Relaxed structures from a DFT study of the reaction O-Sn(tBu)(NMe2)2* + H2O → O-Sn(tBu)(NMe2)(OH)* + HNMe2 (co-reactant's ligand exchange; following O-H* + Sn(tBu)(NMe2)3 → O-Sn(tBu)(NMe2)2* + HNMe2; the grafted Sn is bonded to one O of the surface) on hydroxylated bixbyite In2O3(111), with 3.4 bridging OH per nm²

They can include metastable forms and reference structures, such as a clean host or a free molecule. Learned potentials proposed many of the starting structures, and made any amorphous part.

A slab (C8H32In48N2O78Sn), relaxed in r2SCAN+rVV10 with the first 49 atoms held:
169
Lattice="14.3236 0 0 -7.1618 12.4046 0 0 0 27.5" pbc="T T F"
H 4.276 0.312 6.001
H 11.913 3.546 6
H 5.291 8.563 6
H 0.086 6.326 6.257
H -1.729 9.163 6.256
H 1.632 9.319 6.257
O 4.125 0.157 6.938
O 12.12 3.493 6.937
O 5.232 8.755 6.94
O -0.043 6.332 7.211
O 1.694 9.202 7.21
O -1.659 9.272 7.21
O 3.449 5.996 7.621
O -3.697 6.417 7.621
O 0.241 12.394 7.621
O 8.838 3.029 7.812
O 5.363 3.233 7.812
O 7.277 6.14 7.812
O 10.528 0.131 7.859
O 2.008 3.218 7.858
O 8.942 9.053 7.859
In -1.904 5.331 8.169
In 3.492 8.091 8.17
In -1.595 11.385 8.169
In 3.666 1.933 8.328
In 7.031 1.986 8.265
In 10.812 2.209 8.328
In 9.084 5.096 8.264
In 5.364 5.319 8.264
In 7 8.26 8.328
In -0.003 8.269 8.389
In 1.7 5.216 8.525
In -3.497 8.32 8.525
In 1.79 11.269 8.525
In 0.347 2.245 8.673
In -5.394 10.978 8.673
In 5.04 11.583 8.672
O 1.87 0.644 8.817
O 12.826 1.298 8.816
O 6.782 10.46 8.818
O -0.257 4.351 9.133
O 3.517 10.007 9.134
O -3.268 10.448 9.133
O 5.279 0.783 9.196
O 11.002 4.181 9.196
O 5.197 7.437 9.195
O -1.653 7.294 9.305
O 1.667 7.327 9.305
O -0.021 10.185 9.306
O 7.313 2.257 10.322
O 5.456 4.944 10.325
O 8.721 5.219 10.327
O 10.557 1.848 10.52
O 3.477 2.34 10.525
O 7.45 8.22 10.524
O 1.938 4.885 10.691
O -3.908 8.282 10.689
O 1.96 11.637 10.69
O 0.295 2.022 10.849
O -5.56 11.143 10.849
O 5.248 11.644 10.852
In 2.054 0.872 11.179
In 5.41 1.286 11.201
In 12.542 1.343 11.161
In 10.507 4.054 11.205
In 5.566 7.076 11.205
In 6.883 10.192 11.165
In 0.005 4.14 11.312
In -3.583 10.336 11.309
In 3.556 10.309 11.332
In 8.76 1.202 11.431
In 7.164 4.141 11.366
In 3.819 4.217 11.448
In 1.791 6.935 11.464
In 8.903 6.992 11.46
In -2.057 7.396 11.451
In 0.281 10.474 11.466
O -0.287 6.255 11.778
O 1.881 9.009 11.826
O -1.61 9.533 11.759
O -1.927 3.387 11.947
O 5.202 9.043 11.942
O -3.264 12.386 11.959
O 6.873 0.056 12.111
O 10.85 5.933 12.131
O 3.767 6.407 12.113
O 5.607 3.039 12.372
O 8.89 3.348 12.373
O 6.992 6.038 12.38
O 12.669 0.942 13.301
O 1.65 0.974 13.329
O 7.195 10.486 13.314
O 9.146 0.877 13.426
O 0.272 3.944 13.499
O 3.334 4.055 13.452
O 9.031 7.485 13.462
O -3.876 10.202 13.496
O 3.565 10.632 13.501
O -1.864 7.631 13.801
O 0.351 10.24 13.772
In -0.353 6.03 13.944
O 1.499 6.952 13.856
In -1.766 9.703 13.928
In -1.685 3.053 14.107
In 2.08 9.073 14.096
In 5.377 9.423 14.104
In -3.673 12.343 14.121
In 7.155 12.393 14.241
In 7.331 0.028 14.272
In 3.528 6.032 14.298
In 10.657 6.348 14.321
In 10.853 0.172 14.396
In 8.978 2.95 14.44
In 5.244 3.155 14.441
In 1.9 2.925 14.464
In 7.288 6.287 14.451
In 8.758 9.293 14.468
O 3.865 8.09 14.708
O -2.003 5.057 14.781
O -1.78 11.617 14.809
O 7.062 2.119 14.897
O 8.966 5.048 14.9
O 5.486 5.214 14.904
O 10.906 2.26 15.036
O 3.687 1.835 15.058
O 6.933 8.298 15.056
O 0.027 1.931 15.413
O -5.492 11.403 15.415
O 5.426 11.429 15.37
O -4.099 8.123 15.72
O 1.913 12.076 15.68
O 2.235 4.735 15.751
H -0.198 7.951 16.048
H -0.496 9.685 16.313
H 5.135 11.245 16.293
H -0.123 1.939 16.364
H -5.441 11.507 16.371
N 1.529 9.08 16.519
H 2.637 4.555 16.607
H -4.334 7.912 16.628
H 1.935 7.025 16.727
C 0.085 8.823 16.651
H 3.322 8.077 16.998
C 2.253 7.975 17.173
Sn 1.937 11.017 17.297
H 11.04 0.855 17.423
H 7.603 1.336 17.447
H -1.216 11.77 17.375
H -0.203 8.603 17.687
N 3.955 11.178 17.825
C 11.452 0.16 18.161
H 12.545 0.282 18.154
H 2.036 7.927 18.25
C -0.927 11.564 18.41
C 7.857 1.047 18.471
H 4.282 9.236 18.577
H -1.131 10.514 18.625
H 8.873 1.389 18.68
C 0.516 11.952 18.711
C 4.508 10.271 18.825
H 5.6 10.373 18.848
H 7.183 1.589 19.147
H -1.585 12.163 19.054
H 11.105 0.461 19.161
H 4.144 10.476 19.845
C 0.898 11.576 20.137
H 0.786 10.506 20.327
H 1.926 11.86 20.377
H 0.242 12.104 20.842

A slab (C8H32In48N2O78Sn), relaxed in r2SCAN+rVV10 with the first 49 atoms held:
169
Lattice="14.3236 0 0 -7.1618 12.4046 0 0 0 27.5" pbc="T T F"
H 4.276 0.312 6.001
H 11.913 3.546 6
H 5.291 8.563 6
H 0.086 6.326 6.257
H -1.729 9.163 6.256
H 1.632 9.319 6.257
O 4.125 0.157 6.938
O 12.12 3.493 6.937
O 5.232 8.755 6.94
O -0.043 6.332 7.211
O 1.694 9.202 7.21
O -1.659 9.272 7.21
O 3.449 5.996 7.621
O -3.697 6.417 7.621
O 0.241 12.394 7.621
O 8.838 3.029 7.812
O 5.363 3.233 7.812
O 7.277 6.14 7.812
O 10.528 0.131 7.859
O 2.008 3.218 7.858
O 8.942 9.053 7.859
In -1.904 5.331 8.169
In 3.492 8.091 8.17
In -1.595 11.385 8.169
In 3.666 1.933 8.328
In 7.031 1.986 8.265
In 10.812 2.209 8.328
In 9.084 5.096 8.264
In 5.364 5.319 8.264
In 7 8.26 8.328
In -0.003 8.269 8.389
In 1.7 5.216 8.525
In -3.497 8.32 8.525
In 1.79 11.269 8.525
In 0.347 2.245 8.673
In -5.394 10.978 8.673
In 5.04 11.583 8.672
O 1.87 0.644 8.817
O 12.826 1.298 8.816
O 6.782 10.46 8.818
O -0.257 4.351 9.133
O 3.517 10.007 9.134
O -3.268 10.448 9.133
O 5.279 0.783 9.196
O 11.002 4.181 9.196
O 5.197 7.437 9.195
O -1.653 7.294 9.305
O 1.667 7.327 9.305
O -0.021 10.185 9.306
O 7.313 2.256 10.322
O 5.456 4.944 10.325
O 8.721 5.218 10.327
O 10.557 1.847 10.522
O 3.477 2.34 10.525
O 7.45 8.219 10.524
O 1.938 4.885 10.691
O -3.907 8.281 10.689
O 1.96 11.638 10.69
O 0.295 2.022 10.849
O -5.56 11.143 10.848
O 5.248 11.644 10.852
In 2.054 0.872 11.176
In 5.411 1.286 11.201
In 12.541 1.342 11.161
In 10.507 4.053 11.205
In 5.565 7.076 11.205
In 6.882 10.191 11.164
In 0.005 4.14 11.312
In -3.584 10.335 11.308
In 3.555 10.31 11.333
In 8.76 1.202 11.435
In 7.164 4.14 11.366
In 3.819 4.217 11.448
In 1.791 6.937 11.464
In 8.903 6.991 11.46
In -2.056 7.395 11.451
In 0.281 10.477 11.467
O -0.286 6.255 11.779
O 1.88 9.01 11.828
O -1.608 9.533 11.758
O -1.927 3.387 11.947
O 5.201 9.043 11.942
O -3.265 12.385 11.956
O 6.873 0.058 12.113
O 10.851 5.932 12.131
O 3.766 6.408 12.114
O 5.605 3.04 12.371
O 8.89 3.345 12.374
O 6.991 6.037 12.38
O 12.668 0.94 13.302
O 1.649 0.975 13.327
O 7.198 10.483 13.31
O 9.143 0.873 13.432
O 0.273 3.945 13.5
O 3.333 4.056 13.452
O 9.031 7.482 13.462
O -3.878 10.2 13.492
O 3.562 10.635 13.504
O -1.864 7.631 13.801
O 0.353 10.247 13.777
In -0.352 6.031 13.945
O 1.497 6.956 13.859
In -1.766 9.703 13.924
In -1.683 3.053 14.107
In 2.081 9.076 14.099
In 5.377 9.421 14.102
In -3.675 12.343 14.118
In 7.156 12.39 14.237
In 7.329 0.029 14.278
In 3.527 6.033 14.299
In 10.657 6.346 14.322
In 10.852 0.173 14.4
In 8.978 2.95 14.442
In 5.242 3.156 14.439
In 1.9 2.925 14.464
In 7.288 6.286 14.451
In 8.759 9.291 14.465
O 3.865 8.091 14.711
O -2.002 5.057 14.781
O -1.785 11.616 14.798
O 7.06 2.122 14.892
O 8.966 5.047 14.902
O 5.485 5.214 14.904
O 10.907 2.262 15.035
O 3.686 1.835 15.057
O 6.934 8.297 15.055
O 0.025 1.93 15.411
O -5.492 11.404 15.413
O 5.431 11.418 15.361
O -4.098 8.123 15.719
O 1.92 12.107 15.712
O 2.234 4.736 15.75
H -0.226 8.047 15.99
H -0.48 9.77 16.339
H 5.154 11.218 16.283
H -0.126 1.939 16.362
H -5.441 11.512 16.368
N 1.531 9.107 16.52
H 2.637 4.558 16.606
H -4.337 7.91 16.626
C 0.08 8.879 16.637
H 1.907 7.041 16.71
H 3.302 8.072 17.014
C 2.229 7.982 17.171
H 6.936 0.876 17.254
Sn 1.966 11.031 17.318
H -1.167 11.793 17.321
H 11.131 0.842 17.368
H -0.213 8.611 17.659
N 3.988 11.173 17.829
C 6.557 0.103 17.928
H 12.654 0.226 18.022
C 11.56 0.15 18.1
H 1.995 7.925 18.244
H 5.844 0.586 18.61
H 4.211 9.251 18.67
C 0.503 11.863 18.756
H 8.852 1.291 18.888
C 4.511 10.282 18.859
H 5.608 10.31 18.85
H 11.286 0.493 19.107
H -0.656 10.066 19.194
C 8.416 0.532 19.541
C -0.055 10.816 19.709
H 4.188 10.559 19.875
H 9.209 0.111 20.164
H 7.709 1.042 20.207
H 0.726 10.303 20.276
H -0.712 11.312 20.436

A slab (C8H32In48N2O78Sn), relaxed in r2SCAN+rVV10 with the first 49 atoms held:
169
Lattice="14.3236 0 0 -7.1618 12.4046 0 0 0 27.5" pbc="T T F"
H 4.276 0.312 6.001
H 11.913 3.546 6
H 5.291 8.563 6
H 0.086 6.326 6.257
H -1.729 9.163 6.256
H 1.632 9.319 6.257
O 4.125 0.157 6.938
O 12.12 3.493 6.937
O 5.232 8.755 6.94
O -0.043 6.332 7.211
O 1.694 9.202 7.21
O -1.659 9.272 7.21
O 3.449 5.996 7.621
O -3.697 6.417 7.621
O 0.241 12.394 7.621
O 8.838 3.029 7.812
O 5.363 3.233 7.812
O 7.277 6.14 7.812
O 10.528 0.131 7.859
O 2.008 3.218 7.858
O 8.942 9.053 7.859
In -1.904 5.331 8.169
In 3.492 8.091 8.17
In -1.595 11.385 8.169
In 3.666 1.933 8.328
In 7.031 1.986 8.265
In 10.812 2.209 8.328
In 9.084 5.096 8.264
In 5.364 5.319 8.264
In 7 8.26 8.328
In -0.003 8.269 8.389
In 1.7 5.216 8.525
In -3.497 8.32 8.525
In 1.79 11.269 8.525
In 0.347 2.245 8.673
In -5.394 10.978 8.673
In 5.04 11.583 8.672
O 1.87 0.644 8.817
O 12.826 1.298 8.816
O 6.782 10.46 8.818
O -0.257 4.351 9.133
O 3.517 10.007 9.134
O -3.268 10.448 9.133
O 5.279 0.783 9.196
O 11.002 4.181 9.196
O 5.197 7.437 9.195
O -1.653 7.294 9.305
O 1.667 7.327 9.305
O -0.021 10.185 9.306
O 7.314 2.255 10.323
O 5.454 4.944 10.327
O 8.72 5.216 10.327
O 10.554 1.847 10.523
O 3.48 2.341 10.527
O 7.45 8.219 10.524
O 1.941 4.887 10.692
O -3.91 8.281 10.688
O 1.961 11.638 10.691
O 0.296 2.023 10.847
O -5.561 11.144 10.848
O 5.248 11.642 10.851
In 2.055 0.873 11.178
In 5.412 1.286 11.202
In 12.541 1.344 11.159
In 10.505 4.052 11.205
In 5.567 7.073 11.204
In 6.882 10.191 11.165
In 0.006 4.141 11.311
In -3.586 10.336 11.307
In 3.555 10.308 11.332
In 8.76 1.2 11.442
In 7.164 4.138 11.366
In -2.059 7.395 11.449
In 3.82 4.217 11.454
In 1.792 6.936 11.465
In 8.902 6.99 11.46
In 0.28 10.477 11.464
O -0.288 6.256 11.775
O 1.882 9.008 11.826
O -1.613 9.534 11.751
O -1.927 3.392 11.941
O 5.202 9.038 11.943
O -3.264 12.386 11.957
O 6.875 0.06 12.114
O 10.845 5.933 12.131
O 3.77 6.413 12.125
O 5.609 3.039 12.377
O 8.889 3.34 12.375
O 6.993 6.035 12.38
O 12.669 0.949 13.292
O 1.652 0.977 13.327
O 7.192 10.486 13.313
O 9.142 0.867 13.444
O 0.273 3.947 13.496
O 3.336 4.058 13.456
O 9.025 7.488 13.462
O -3.879 10.204 13.493
O 3.57 10.624 13.499
O 1.499 6.951 13.848
O -1.868 7.633 13.795
O 0.345 10.243 13.752
In -0.355 6.032 13.94
In -1.771 9.706 13.918
In -1.686 3.056 14.102
In 2.067 9.073 14.099
In 5.369 9.425 14.098
In -3.672 12.345 14.12
In 7.154 12.399 14.236
In 7.339 0.015 14.281
In 3.524 6.036 14.307
In 10.654 6.35 14.32
In 10.858 0.17 14.406
In 8.978 2.953 14.444
In 5.248 3.153 14.446
In 1.9 2.926 14.464
In 7.286 6.289 14.45
In 8.753 9.297 14.465
O -2.004 5.061 14.779
O 3.85 8.102 14.76
O -1.778 11.618 14.804
O 7.067 2.111 14.908
O 8.963 5.051 14.901
O 5.484 5.216 14.909
O 10.905 2.266 15.026
O 3.688 1.836 15.058
O 6.923 8.301 15.055
O 0.029 1.939 15.407
O -5.492 11.405 15.412
O 5.436 11.461 15.362
O 2.23 4.732 15.748
O -4.103 8.126 15.717
O 1.963 11.972 15.685
H -0.47 8.197 15.964
H -0.509 9.952 16.27
H 5.123 11.31 16.289
H -0.124 1.943 16.358
H -5.439 11.512 16.367
N 1.4 9.037 16.497
H 2.616 4.563 16.613
H 1.453 6.936 16.642
H -4.334 7.916 16.627
C -0.07 9.005 16.592
H 4.573 8.873 16.941
H 2.977 7.726 17.008
C 1.903 7.806 17.132
Sn 2.069 10.895 17.298
H -0.941 11.972 17.414
H 8.03 1.36 17.469
H -0.409 8.801 17.616
N 4.116 10.782 17.725
C 4.786 9.483 17.82
H 5.872 9.642 17.839
H 1.644 7.763 18.199
C 8.285 1.066 18.49
C -0.671 11.755 18.452
H 11.235 0.234 18.73
H 9.333 1.317 18.666
H 4.52 8.92 18.726
H -0.984 10.736 18.685
H 5.638 11.822 18.725
C 4.554 11.662 18.804
C 0.805 11.998 18.751
H 5.9 0.028 19.083
H 7.683 1.677 19.175
H 4.364 11.253 19.808
C 1.131 11.606 20.186
H 0.931 10.55 20.382
H 2.17 11.813 20.447
H 0.501 12.19 20.869

A slab (C8H32In48N2O78Sn), relaxed in r2SCAN+rVV10 with the first 49 atoms held:
169
Lattice="14.3236 0 0 -7.1618 12.4046 0 0 0 27.5" pbc="T T F"
H 4.276 0.312 6.001
H 11.913 3.546 6
H 5.291 8.563 6
H 0.086 6.326 6.257
H -1.729 9.163 6.256
H 1.632 9.319 6.257
O 4.125 0.157 6.938
O 12.12 3.493 6.937
O 5.232 8.755 6.94
O -0.043 6.332 7.211
O 1.694 9.202 7.21
O -1.659 9.272 7.21
O 3.449 5.996 7.622
O -3.696 6.416 7.621
O 0.241 12.394 7.621
O 8.838 3.029 7.812
O 5.363 3.233 7.812
O 7.277 6.14 7.812
O 10.528 0.13 7.859
O 2.008 3.218 7.858
O 8.942 9.052 7.859
In -1.904 5.331 8.169
In 3.492 8.091 8.17
In -1.595 11.385 8.169
In 3.666 1.933 8.328
In 7.031 1.986 8.265
In 10.812 2.209 8.328
In 9.084 5.096 8.264
In 5.364 5.319 8.264
In 7 8.26 8.328
In -0.003 8.269 8.389
In 1.7 5.216 8.525
In -3.497 8.32 8.525
In 1.79 11.269 8.525
In 0.347 2.245 8.673
In -5.394 10.978 8.673
In 5.04 11.583 8.672
O 1.87 0.644 8.817
O 12.826 1.298 8.816
O 6.782 10.46 8.818
O -0.257 4.351 9.133
O 3.517 10.007 9.134
O -3.268 10.448 9.133
O 5.279 0.783 9.196
O 11.002 4.181 9.196
O 5.198 7.437 9.195
O -1.653 7.294 9.305
O 1.667 7.327 9.305
O -0.021 10.185 9.306
O 5.46 4.947 10.324
O 8.722 5.168 10.34
O 7.338 2.207 10.351
O 3.476 2.35 10.512
O 7.45 8.204 10.52
O 10.532 1.828 10.58
O 1.95 4.892 10.68
O -3.906 8.262 10.68
O 1.951 11.662 10.726
O 0.305 2.03 10.834
O -5.561 11.141 10.832
O 5.261 11.645 10.839
In 2.06 0.872 11.148
In 12.553 1.349 11.141
In 5.414 1.288 11.196
In 10.483 4.008 11.221
In 5.568 7.072 11.207
In 6.889 10.177 11.165
In 0.015 4.152 11.292
In -3.589 10.326 11.295
In 3.578 10.341 11.317
In 7.164 4.102 11.375
In 3.82 4.224 11.447
In 1.789 6.935 11.447
In 8.904 6.966 11.449
In -2.062 7.378 11.444
In 0.262 10.501 11.464
In 8.756 1.182 11.613
O -0.282 6.262 11.768
O 1.878 9.037 11.77
O -1.599 9.532 11.757
O -1.906 3.401 11.897
O -3.263 12.384 11.931
O 5.192 9.039 11.96
O 10.842 5.901 12.123
O 3.762 6.433 12.126
O 6.857 0.058 12.172
O 5.565 3.052 12.35
O 6.995 6.011 12.368
O 8.871 3.264 12.453
O 12.735 0.935 13.259
O 1.652 0.994 13.287
O 7.23 10.461 13.274
O 9.032 7.477 13.44
O -3.906 10.175 13.432
O 0.293 3.974 13.471
O 3.308 4.091 13.455
O 3.595 10.684 13.489
O 9.047 0.743 13.721
O 1.494 6.998 13.802
O -1.874 7.616 13.766
In -0.337 6.059 13.95
In 2.108 9.1 13.929
In -1.813 9.668 13.921
O 0.351 10.221 13.863
In -1.627 3.104 14.039
In 5.377 9.431 14.141
In -3.729 12.343 14.081
In -7.121 12.375 14.203
In 3.495 6.08 14.323
In 10.655 6.343 14.305
In 7.14 0.041 14.367
In 10.984 0.229 14.381
In 5.166 3.208 14.414
In 7.277 6.296 14.433
In 8.748 9.285 14.432
In 1.889 2.937 14.468
In 8.929 2.967 14.584
O 10.957 2.354 14.804
O -1.974 5.091 14.795
O 3.775 8.164 14.78
O -1.909 11.56 14.771
O 6.927 2.154 14.854
O 8.953 5.1 14.917
O 5.449 5.263 14.897
O 3.653 1.838 15.049
O 6.925 8.284 15.035
O 5.697 11.296 15.345
O 0.055 1.941 15.387
O -5.435 11.405 15.373
O 2.175 4.799 15.698
O -4.074 8.157 15.673
H 5.195 11.471 16.161
H -0.087 1.947 16.339
H -5.412 11.527 16.327
H -0.187 10.063 16.419
O 3.448 12.197 16.404
H 2.371 4.764 16.639
H -4.239 8.006 16.608
H 1.564 10.339 16.596
N 0.364 12.078 16.713
N 9.022 2.751 16.962
H 10.184 4.497 17.035
C 0.575 10.638 16.953
H 6.016 1.101 17.1
H 6.928 2.924 17.12
H 11.117 3.003 17.066
H -1.692 11.838 17.099
H 7.817 4.442 17.224
C 6.286 0.091 17.402
Sn 9.249 0.698 17.42
C 10.214 3.482 17.441
C 7.821 3.391 17.528
H 0.5 10.387 18.017
H 6.396 0.044 18.495
H 10.234 3.545 18.537
H 7.802 3.35 18.624
H 11.811 0.012 18.975
H 2.785 10.646 19.263
H 11.503 1.697 19.415
C 9.744 0.401 19.551
C 11.247 0.662 19.647
C 2.297 11.356 19.934
H 1.227 11.139 19.952
H 9.191 2.395 20.252
H 7.896 1.201 20.403
C 8.977 1.347 20.467
H 11.582 0.46 20.673
H 2.683 11.173 20.946
H 9.272 1.16 21.508

A slab (C8H34In48N2O79Sn), relaxed in r2SCAN+rVV10 with the first 49 atoms held:
172
Lattice="14.3236 0 0 -7.1618 12.4046 0 0 0 27.5" pbc="T T F"
H 4.276 0.312 6.001
H 11.913 3.546 6
H 5.291 8.563 6
H 0.086 6.326 6.257
H -1.729 9.163 6.256
H 1.632 9.319 6.257
O 4.125 0.157 6.938
O 12.12 3.493 6.937
O 5.232 8.755 6.94
O -0.043 6.332 7.211
O 1.694 9.202 7.21
O -1.659 9.272 7.21
O 3.449 5.996 7.622
O -3.696 6.416 7.621
O 0.241 12.394 7.621
O 8.838 3.029 7.812
O 5.363 3.233 7.812
O 7.277 6.14 7.812
O 10.528 0.13 7.859
O 2.008 3.218 7.858
O 8.942 9.052 7.859
In -1.904 5.331 8.169
In 3.492 8.091 8.17
In -1.595 11.385 8.169
In 3.666 1.933 8.328
In 7.031 1.986 8.265
In 10.812 2.209 8.328
In 9.084 5.096 8.264
In 5.364 5.319 8.264
In 7 8.26 8.328
In -0.003 8.269 8.389
In 1.7 5.216 8.525
In -3.497 8.32 8.525
In 1.79 11.269 8.525
In 0.347 2.245 8.673
In -5.394 10.978 8.673
In 5.04 11.583 8.672
O 1.87 0.644 8.817
O 12.826 1.298 8.816
O 6.782 10.46 8.818
O -0.257 4.351 9.133
O 3.517 10.007 9.134
O -3.268 10.448 9.133
O 5.279 0.783 9.196
O 11.002 4.181 9.196
O 5.198 7.437 9.195
O -1.653 7.294 9.305
O 1.667 7.327 9.305
O -0.021 10.185 9.306
O 5.46 4.946 10.325
O 8.721 5.169 10.342
O 7.34 2.206 10.353
O 3.481 2.352 10.509
O 7.45 8.204 10.522
O 10.532 1.828 10.582
O 1.948 4.891 10.684
O -3.907 8.258 10.677
O 1.951 11.663 10.726
O 0.303 2.033 10.832
O -5.56 11.141 10.83
O 5.262 11.646 10.84
In 2.062 0.875 11.134
In 12.553 1.35 11.149
In 5.419 1.287 11.195
In 10.481 4.009 11.222
In 5.568 7.071 11.207
In 6.89 10.177 11.168
In 0.007 4.154 11.291
In -3.588 10.319 11.289
In 3.577 10.343 11.317
In 7.164 4.102 11.377
In 3.819 4.223 11.449
In 1.788 6.936 11.448
In -2.064 7.377 11.444
In 8.902 6.967 11.456
In 0.263 10.502 11.462
In 8.76 1.181 11.62
O -0.283 6.263 11.767
O 1.876 9.037 11.772
O -1.595 9.53 11.755
O -1.912 3.403 11.902
O -3.26 12.378 11.917
O 5.191 9.038 11.958
O 10.836 5.904 12.126
O 3.762 6.426 12.131
O 6.86 0.058 12.174
O 5.564 3.049 12.354
O 6.994 6.011 12.371
O 8.87 3.264 12.457
O 12.745 0.946 13.268
O 1.674 1.018 13.263
O 7.231 10.469 13.277
O 9.025 7.484 13.449
O -3.906 10.158 13.419
O 0.281 3.979 13.469
O 3.316 4.075 13.464
O 3.593 10.685 13.485
O 9.049 0.743 13.731
O 1.494 6.999 13.801
O -1.875 7.616 13.765
In -0.34 6.062 13.949
In 2.108 9.104 13.932
In -1.814 9.667 13.918
O 0.349 10.223 13.873
In -1.635 3.106 14.049
In -3.744 12.321 14.049
In 5.376 9.437 14.134
In -7.101 12.39 14.202
In 3.495 6.083 14.326
In 10.651 6.347 14.308
In 7.139 0.041 14.368
In 10.99 0.22 14.411
In 5.17 3.217 14.415
In 7.279 6.306 14.435
In 8.749 9.297 14.45
In 1.871 2.945 14.459
In 8.931 2.964 14.589
O 10.956 2.347 14.817
O -1.979 5.094 14.797
O 3.776 8.167 14.778
O -1.92 11.568 14.754
O 6.919 2.157 14.857
O 8.951 5.101 14.916
O 5.449 5.27 14.899
O 6.921 8.295 15.04
O 3.649 1.829 15.088
O 5.661 11.334 15.319
O -5.424 11.434 15.345
O 0.094 1.936 15.389
O 2.18 4.798 15.688
O -4.07 8.163 15.671
H 5.266 11.445 16.198
H 0.14 1.858 16.35
H -5.3 11.767 16.252
H -0.286 10.096 16.442
O 3.38 12.176 16.416
H 3.044 1.327 16.535
H 2.296 4.788 16.642
H -4.206 8.038 16.615
H 1.468 10.34 16.636
N 0.302 12.102 16.726
N 9.011 2.756 16.966
H 10.211 4.479 17.035
C 0.481 10.66 16.98
H 5.991 1.164 17.082
H 6.92 2.973 17.115
H 11.111 2.965 17.083
H -1.767 11.915 17.066
H 7.84 4.473 17.216
O 2.451 0.957 17.258
C 6.223 0.145 17.389
Sn 9.202 0.7 17.432
C 10.215 3.465 17.447
C 7.821 3.423 17.524
H 0.389 10.419 18.045
H 2.982 0.955 18.058
H 6.309 0.094 18.485
H 10.229 3.535 18.543
H 7.798 3.387 18.621
H 4.572 12.358 19.011
H 2.656 10.645 19.303
H 11.472 1.651 19.427
C 9.675 0.407 19.569
C 11.185 0.627 19.672
H 1.109 11.189 19.977
C 2.185 11.376 19.965
H 9.176 2.422 20.251
H 7.846 1.268 20.401
C 8.93 1.382 20.472
H 11.507 0.429 20.703
H 2.559 11.191 20.981
H 9.211 1.195 21.517
